Computed values

At the r2SCAN-L level, neutral antisite Ti on the Sn sublattice in Ti₆PdSn (space group Pm3̄) (32-atom host supercell) shows a DOS within ~0.4 eV of EF of 1.372 states/eV per atom.
According to DFT-LDA, Nb₂WB₆ (space group R3̄m) (remark: doubtful: it includes the strain energy of another functional's geometry) has an E_f of -0.58 eV atom⁻¹.
At the DFT-LDA level, Cs₄RuO₄ (space group C2/m) shows a total magnetic moment per atom of 0.22 Bohr magnetons per atom.
At the DFT-LDA level, the TaPt₂Pd (100) surface (space group Pmmn) (film 13.6 angstroms in thickness) (remark: doubtful: it includes the strain energy of another functional's geometry) shows a surface energy of 2.35 J/m^2.
According to GGA-PBEsol, a vanadium-for-Mn substitution in PbMn₂O₆ (space group P3̄1m) (1 in every 6 substituted) (remark: not the ground state) has a unit cell dimension a of 4.928 angstrom, a unit-cell edge length c of 4.696 angstrom, an avg. dopant–NN distance (6 neighbors) of 1.863 angstrom and a change in cell volume per atom of 1.526 %.
At the PBEsol+DMFT level, a neutral N interstitial in Ti3Ta3C4Si2 (space group P-3m1) (48-atom cell) shows a largest long-lived d-shell local moment in the paramagnetic state of 0.094 Bohr magnetons and a highest instantaneous on-site magnetic moment of the d electrons of 1.562 Bohr magnetons.
At the r2SCAN+SOC level, the Ca₃Mg₄La (110) surface (space group P4/mmm) (film 5.5 angstroms in thickness) shows a vacuum work function of 3.04 eV.
According to vdW-DF2, Zr₂Ta₂WC₅ (space group C2/m) has a DOS within ~0.4 eV of EF of 0.287 states/eV per atom.
At the GGA-PBEsol level, NpAl₄ (space group Imma) (remark: not the ground state) shows a total magnetic moment per atom of 0.82 Bohr magnetons per atom.
At the GGA-PBEsol level, the ZrPdSb (001) surface (space group Pnma) (film 7.9 angstroms in thickness) shows a surface energy of 1.68 J/m^2.
At the optPBE-vdW level, a Cd-for-Mg substitution in Mg₂Y₃Al (space group P3̄m1) (1 in every 12 substituted) shows a DOS within ~0.4 eV of EF of 0.871 states/eV per atom.
At the r²SCAN level, LiNaPb₂Br₆ (space group R3) shows a calculated energy band gap of 3.61 eV.
According to GGA-PBEsol, the CoNiCu₂ (112̄0) surface (space group R3m) (film 3.7 angstroms in thickness) has a vacuum work function of 4.52 eV.
At the r²SCAN level, the HfFeGe (001) surface (space group P4/nmm) (film 12.4 angstroms in thickness) shows a surface energy of 1.12 J/m^2.
According to mBEEF, Nb substituting for Si in akimotoite (MgSiO3) (space group R-3) (1 in 8) has a total magnetization of the cell of 0.999 Bohr magnetons and a maximum atom-resolved spin moment of 0.762 Bohr magnetons.
At the r²SCAN level, the Pd₃In (311) surface (space group Pm3̄m) (film 6.0 angstroms in thickness) shows a surface energy of 1.48 J/m^2.